Simulation summary

We ran DFT (PBEsol) on Cs2PdPt2Se4 [Fmmm] and found that its longitudinal wave velocity of the polycrystalline aggregate is 2.134 km s⁻¹, its speed of sound (shear waves, polycrystal) is 1.093 km s⁻¹ and its Debye temperature (elastic) is 119.2 K.

Experimentally, SnTe (Fm-3m) has a longitudinal speed of sound of 3.23 km/s (298 K), a transverse speed of sound of 1838 m/s and a Debye temperature of 170.5 K (NaCl structure, from elastic constants, from room-temperature elastic constants). When rock-salt tin(II) telluride is calculated with PET-OMAD-S (machine-learned potential), the longitudinal wave velocity of the polycrystalline aggregate is 3.312 km s⁻¹, the speed of sound (shear waves, polycrystal) is 1.812 km s⁻¹ and the Debye temperature (elastic) is 191.5 K.

When magnesium cadmium arsenide (MgCd3As8) [C222] is calculated with DFT (PBEsol), the longitudinal wave velocity of the polycrystalline aggregate is 3.565 km s⁻¹, the speed of sound (shear waves, polycrystal) is 1.856 km s⁻¹ and the Debye temperature (elastic) is 213.1 K.

When TaCoSi [F-43m] is calculated with PET-OMat-S (machine-learned potential), the longitudinal wave velocity of the polycrystalline aggregate is 5.678 km s⁻¹, the speed of sound (shear waves, polycrystal) is 3.119 km s⁻¹ and the Debye temperature (elastic) is 421.1 K.

When CuAg2C3N3S3 [Cm] is calculated with HSE03, the longitudinal wave velocity of the polycrystalline aggregate is 3.713 km s⁻¹, the speed of sound (shear waves, polycrystal) is 1.703 km s⁻¹ and the Debye temperature (elastic) is 205.3 K.

When cobalt zinc silicide (CoZnSi) [P21/m] is calculated with DFT (PBEsol), the longitudinal wave velocity of the polycrystalline aggregate is 5.992 km s⁻¹, the speed of sound (shear waves, polycrystal) is 3.311 km s⁻¹ and the Debye temperature (elastic) is 463.6 K.

When LaY2Rh3C6 [C2] is calculated with DFT (PBEsol) (remark: doubtful: it relaxed to a cell whose proportions differ from the given one's by over 8%), the longitudinal wave velocity of the polycrystalline aggregate is 6.014 km s⁻¹, the speed of sound (shear waves, polycrystal) is 3.215 km s⁻¹ and the Debye temperature (elastic) is 448.4 K.

As measured, HgTe (F-43m) at ambient pressure has a longitudinal speed of sound of 2.76 km/s (298 K) and a Debye temperature of 142.8 K (from elastic constants, limit T to 0 K). We ran DFT (PBEsol) on mercury telluride (HgTe) [F-43m] (P = 1 GPa) and found that its longitudinal wave velocity of the polycrystalline aggregate is 2.853 km s⁻¹, its speed of sound (shear waves, polycrystal) is 1.314 km s⁻¹ and its Debye temperature (elastic) is 136.3 K.